At the MACE-MPA-0 (machine-learned potential) level, GaCu₂BSe₄ (space group I4̄) shows a lowest optical phonon at the zone centre (negative if imaginary) of 66.26 cm⁻¹.

At the DFT-PBE level, CdMg₄O₅ (space group Immm) shows a lowest optical phonon at the zone centre (negative if imaginary) of 98.71 cm⁻¹.

According to PET-OMat-S (machine-learned potential), InGa2PAs2 (space group I-4m2) has a lowest optical phonon at the zone centre (negative if imaginary) of 56.14 cm⁻¹.

At the MACE-MPA-0 (machine-learned potential) level, W₄Nb (space group Fmmm) shows a lowest optical phonon at the zone centre (negative if imaginary) of 71.40 cm⁻¹.

At the Stillinger-Weber (force field) level, Zn₄CdS₅ (space group R3m) shows a lowest optical phonon at the zone centre (negative if imaginary) of 46.80 cm⁻¹.

According to MACE-MPA-0 (machine-learned potential), Pd₂Pt₃ (space group C2/m) has a lowest optical phonon at the zone centre (negative if imaginary) of 92.07 cm⁻¹.

According to DFT-PBE, AlInO₃ (space group R3c) has a lowest optical phonon at the zone centre (negative if imaginary) of 141.5 cm⁻¹ and a mean electronic relative permittivity of 4.200.

According to DFT-PBEsol, Al₄PtCoRu₂ (space group P4/mmm) has a lowest optical phonon at the zone centre (negative if imaginary) of 84.98 cm⁻¹.

At the DFT (LDA) level, Al₃P₂As (space group Imm2) shows a lowest optical phonon at the zone centre (negative if imaginary) of 107.0 cm⁻¹ and a mean electronic relative permittivity of 8.699.

At the DFT-r2SCAN level, Al₂In₂AuCo (space group R3̄m) shows a lowest optical phonon at the zone centre (negative if imaginary) of 76.47 cm⁻¹.

According to PET-OMat-S+D3(BJ) (machine-learned potential), ScSbSe₂Te (space group R3m) has a lowest optical phonon at the zone centre (negative if imaginary) of 53.81 cm⁻¹.

At the PET-OMat-S (machine-learned potential) level, Pb₅S₄Se (space group C2/m) shows a lowest optical phonon at the zone centre (negative if imaginary) of 29.38 cm⁻¹.

According to SevenNet-l3i5 (machine-learned potential), CoNiAsSb (space group P3m1) has a lowest optical phonon at the zone centre (negative if imaginary) of 91.09 cm⁻¹.

According to SevenNet-0 (machine-learned potential), FePtNi (space group P3m1) has a lowest optical phonon at the zone centre (negative if imaginary) of 65.80 cm⁻¹.

According to PET-MAD-S 1.6+D3(BJ) (machine-learned potential), In₄Se₃S (space group Pmn2₁) has a lowest optical phonon at the zone centre (negative if imaginary) of 18.58 cm⁻¹.

At the DFT-PBEsol level, Hf₄CN₃ (space group C2/m) shows a lowest optical phonon at the zone centre (negative if imaginary) of 123.8 cm⁻¹.